{"compound": "an O dangling bond (backed by two Hf) near the interface of amorphous HfO2 on monolayer WSe2", "system": "1.6 Å into the amorphous HfO2 from interface 1", "method": "r²SCAN+rVV10", "remark": "one site in one model; shallow levels aren't counted", "stable net charge for a Fermi energy anywhere between the band edges of the WSe2 monolayer [e]": -1}